Simulation summary

With r²SCAN molecular dynamics, we obtain for a recoiling Ga atom in gallium phosphide (F-43m) (35.7 eV transferred to an atom coordinated to 4 P, single event, 144 atoms per cell, 0 K, initial momentum along [1 1 0.17], 28° off the direction to a bonded atom, Ga lying 3.8 Å downrange at a lateral offset of 0.5 Å) a time of the highest potential energy of 135.2 fs, a distance of the struck atom from its site (at the highest potential energy) of 3.97 Å, a closest Ga-Ga approach in the cell of 1.66 Å, a closest Ga-P approach in the cell of 1.65 Å and a closest P-P approach in the cell of 1.87 Å.
With r²SCAN molecular dynamics, we obtain for a recoiling W atom in tungsten disulfide (2H polytype (6 S neighbours), 150-atom box at 0 K on the r2SCAN+rVV10 lattice, knock-on velocity parallel to [-0.32 1 -0.68 -0.47], 16° from head-on at a bonded neighbour, clearing the S atom 2.3 Å ahead by 0.7 Å, single 18.8 eV knock-on run) a time of the highest potential energy of 128.9 fs, a distance of the struck atom from its site (at the highest potential energy) of 2.89 Å, a closest S-S approach in the cell of 2.15 Å, a closest S-W approach in the cell of 1.84 Å and a closest W-W approach in the cell of 2.50 Å.
Calculations on a recoiling Hf atom in hafnium oxide (baddeleyite, monoclinic angle β = 99°, a < b < c, 7 O nearest neighbours, 192-atom box at 0 K, PKA kicked along [-0.66 0.46 -1], 10° off the direction to a bonded neighbour, path passing 0.4 Å from the O atom 2.2 Å in front, single trajectory with a 61.6 eV PKA) with r²SCAN molecular dynamics yield a time of the highest potential energy of 129.7 fs, a distance of the struck atom from its site (at the highest potential energy) of 4.40 Å, a closest Hf-Hf approach in the cell of 2.09 Å, a closest Hf-O approach in the cell of 1.54 Å and a closest O-O approach in the cell of 1.73 Å.
With r²SCAN molecular dynamics, we obtain for a recoiling Si atom in SiO2 (α-quartz structure, bonded to 4 O, 180-atom cell at 0 K, kicked about 3° off [0001], 42° from pointing at a bonded neighbour, on a line that passes 0.9 Å from the O atom 4.3 Å ahead, one trajectory after a recoil of 46.9 eV) a time of the highest potential energy of 73.8 fs, a distance of the struck atom from its site (at the highest potential energy) of 5.61 Å, a closest O-O approach in the cell of 1.32 Å, a closest O-Si approach in the cell of 1.26 Å and a closest Si-Si approach in the cell of 1.83 Å.
With r²SCAN molecular dynamics, we obtain for a recoiling N atom in disilicon dinitride oxide (sinoite structure, axes c < b < a, PKA bonded to 3 Si, 200-atom supercell, 0 K, recoil about 3° off [-100] and 76° from the nearest bond direction, impact parameter 0.2 Å to the N atom 3.9 Å ahead, single trajectory at 18.8 eV PKA energy) a time of the highest potential energy of 45.8 fs, a distance of the struck atom from its site (at the highest potential energy) of 2.97 Å, a closest N-N approach in the cell of 1.38 Å, a closest N-O approach in the cell of 1.41 Å, a closest N-Si approach in the cell of 1.45 Å and a closest O-O approach in the cell of 2.26 Å.